Calculated properties

Task: estimate the r²SCAN result for hcp Ru (10-11)[1-210] symmetric tilt grain boundary containing F (replacing Ru at the most open boundary site, coverage of one solute atom per 0.66 nm²) (remark: this method missed its lab check).
Answer: segregation energy ΔE<sub>seg</sub> from a bulk Ru substitutional site (negative if bound) -0.19 eV